Calculated properties

When a Zn atom (bonded to 4 O at 1.97 to 2.00 Å) in a-Ga-Zn-O (cation ratio Ga:Zn = 1:2) (quenched sample no. 6, free of defects) is calculated with HSE06 on r²SCAN geometries (remark: such values missed their lab check; a learned potential made the glass), the ⁶⁷Zn C_Q is -14.1 MHz.
We ran HSE06 on r²SCAN geometries on a Zn atom (with a share of the trapped electrons; neighbours O at 2.00, 2.02 and 2.03 Å; nearest metal In at 2.58 Å; 2.36 Å from the defect) at interstitial H (charge -1; as a hydroxyl; nearest metals Zn at 2.4 Å, Ga at 2.4 Å, Zn at 2.4 Å, Zn at 2.7 Å and Ga at 3.1 Å) in amorphous indium gallium zinc oxide with an atomic ratio of In:Ga:Zn = 2:1:3 (remark: such values missed their lab check; a learned potential made the glass; it may ionize in a larger cell; metals trap two of the electrons, and in HSE06 such forms are almost never as stable as charge +1) and found that its ⁶⁷Zn C_Q is 31.8 MHz and its electric field gradient asymmetry parameter is 0.07.
We ran r2SCAN on a Zn atom (with a share of the trapped electrons; neighbours O at 1.99, 2.00 and 2.02 Å; nearest metal Zn at 2.48 Å; 1.78 Å from the defect) at an O vacancy (charge 0; the missing O was bonded to 4 Zn; nearest metals Zn at 1.6 Å, Zn at 1.7 Å, Zn at 1.8 Å, Zn at 2.4 Å and Zn at 3.4 Å) in amorphous In-Zn oxide (In:Zn = 1:2) (remark: such values missed their lab check; a learned potential made the glass; the sign means little, as η is near 1) and found that its ⁶⁷Zn C_Q is -6.2 MHz and its electric field gradient asymmetry parameter is 0.77.
When a Zn atom (bonded to 4 O; 2.76 Å from the defect) at interstitial H (charge -1; as H on metal; nearest metals In at 1.8 Å, In at 2.2 Å, Zn at 2.8 Å, In at 3.2 Å and Ga at 3.4 Å) in amorphous indium gallium zinc oxide with an atomic ratio of In:Ga:Zn = 3:2:1 is calculated with r2SCAN (remark: such values missed their lab check; a learned potential made the glass; usually not the lowest form at this charge), the ⁶⁷Zn C_Q is -23.9 MHz and the electric field gradient asymmetry parameter is 0.58.
We ran LAK on r²SCAN geometries on a Zn atom (bonded to 5 O; 3.62 Å from the defect) at an O vacancy holding one H (charge -1; as H on metal; the missing O was bonded to 2 Ga and 1 Zn; nearest metals Ga at 1.4 Å, Zn at 1.8 Å, Ga at 2.2 Å, Ga at 3.1 Å and Ga at 3.2 Å) in a-Ga-Zn-O (cation ratio Ga:Zn = 2:1) (remark: such values missed their lab check; a learned potential made the glass; metals trap two of the electrons; the sign means little, as η is near 1) and found that its ⁶⁷Zn C_Q is -18.0 MHz.
We ran HSE06 on r²SCAN geometries on a Zn atom (bonded to 4 O; 3.40 Å from the defect) at an O vacancy with one H 2.1 Å away (charge -1; as H on metal; the missing O was bonded to 2 In, 1 Ga and 1 Zn; the metals nearest to the vacant site are In at 1.3 Å, In at 2.1 Å, Ga at 2.3 Å, Zn at 2.7 Å and Ga at 3.4 Å) in amorphous InGaZnO4 (cooled at 3 K/ps) (remark: such values missed their lab check; a learned potential made the glass; metals trap two of the electrons, and in HSE06 such forms are almost never as stable as charge +1) and found that its ⁶⁷Zn C_Q is 22.4 MHz.
When a Zn atom (bonded to 4 O at 1.89 to 1.98 Å) in amorphous indium gallium zinc oxide with an atomic ratio of In:Ga:Zn = 1:3:2 (quenched sample no. 6, free of defects) is calculated with HSE06 on r²SCAN geometries (remark: such values missed their lab check; a learned potential made the glass), the ⁶⁷Zn C_Q is 22.3 MHz.
When a Zn atom (bonded to 4 O; 3.50 Å from the defect) at an O vacancy (charge 0; the missing O was bonded to 1 In, 1 Ga and 2 Zn; nearest metals Zn at 1.6 Å, Zn at 1.7 Å, In at 2.2 Å, Ga at 2.4 Å and Zn at 2.8 Å) in amorphous In-Ga-Zn oxide (In:Ga:Zn = 1:3:6) is calculated with HSE06 on r²SCAN geometries (remark: such values missed their lab check; a learned potential made the glass), the ⁶⁷Zn C_Q is 13.0 MHz.
When a Zn atom (bonded to 3 O; to 4 O without the defect; 1.78 Å from the defect) at an O vacancy (charge 0; the missing O was bonded to 1 Ga and 3 Zn; nearest metals Zn at 1.6 Å, Ga at 1.6 Å, Zn at 1.8 Å, Ga at 3.0 Å and Zn at 3.0 Å) in a-Ga-Zn-O (cation ratio Ga:Zn = 1:1) is calculated with HSE06 on r²SCAN geometries (remark: such values missed their lab check; a learned potential made the glass), the ⁶⁷Zn C_Q is 27.0 MHz.
We ran LAK on r²SCAN geometries on a Zn atom (bonded to 4 O; 2.87 Å from the defect) (the higher in coupling of 2 such) at an O vacancy (charge +2; the missing O was bonded to 2 In and 2 Zn; nearest metals In at 2.4 Å, In at 2.5 Å, Zn at 2.5 Å, Zn at 2.9 Å and Zn at 2.9 Å) in a-In-Zn-O (cation ratio In:Zn = 1:3) (remark: such values missed their lab check; a learned potential made the glass) and found that its ⁶⁷Zn C_Q is 25.5 MHz.
When a Zn atom (bonded to 4 O at 1.92 to 2.07 Å) in amorphous In-Zn oxide (In:Zn = 1:1) (defect-free, quenched sample 5) is calculated with HSE06 on r²SCAN geometries (remark: such values missed their lab check; a learned potential made the glass; the sign means little, as η is near 1), the ⁶⁷Zn C_Q is -18.6 MHz.
We ran HSE06 on r²SCAN geometries on a Zn atom (bonded to 4 O; 3.28 Å from the defect) at interstitial H (charge +1; as a hydroxyl; nearest metals Zn at 2.3 Å, Zn at 2.4 Å, Zn at 2.4 Å, Ga at 2.6 Å and Zn at 3.1 Å) in a-Ga-Zn-O (cation ratio Ga:Zn = 1:5) (remark: such values missed their lab check; a learned potential made the glass; includes a lasting rearrangement of the glass) and found that its ⁶⁷Zn C_Q is -6.1 MHz.
When a Zn atom (bonded to 4 O at 1.87 to 2.17 Å) in amorphous indium gallium zinc oxide with an atomic ratio of In:Ga:Zn = 2:1:2 (quenched sample no. 6, free of defects) is calculated with HSE06 on r²SCAN geometries (remark: such values missed their lab check; a learned potential made the glass), the ⁶⁷Zn C_Q is 33.7 MHz.
We ran HSE06 on r²SCAN geometries on a Zn atom (bonded to 4 O at 1.91 to 2.06 Å) in a-In-Zn-O (cation ratio In:Zn = 1:5) (quenched sample no. 5, free of defects) (remark: such values missed their lab check; a learned potential made the glass) and found that its ⁶⁷Zn C_Q is 16.6 MHz.
When a Zn atom (bonded to 4 O at 1.92 to 2.05 Å) in amorphous In-Zn oxide (In:Zn = 2:1) (defect-free, quenched sample 8) is calculated with r2SCAN (remark: such values missed their lab check; a learned potential made the glass), the ⁶⁷Zn C_Q is 24.6 MHz and the electric field gradient asymmetry parameter is 0.26.
We ran r2SCAN on a Zn atom (bonded to 4 O at 1.88 to 2.08 Å) in amorphous indium gallium zinc oxide with an atomic ratio of In:Ga:Zn = 1:4:1 (quenched sample no. 6, free of defects) (remark: such values missed their lab check; a learned potential made the glass) and found that its ⁶⁷Zn C_Q is -25.9 MHz and its electric field gradient asymmetry parameter is 0.50.